{"compound": "Sc2Mo3O12", "space_group": "Pbcn", "method": "r2SCAN", "cell volume per atom [Å^3/atom]": 18.2}
{"compound": "Tl8B2Se6BrCl", "space_group": "R3m", "method": "r2SCAN", "theoretical density [g/cc]": 6.71, "E_coh [eV per atom]": 3.12}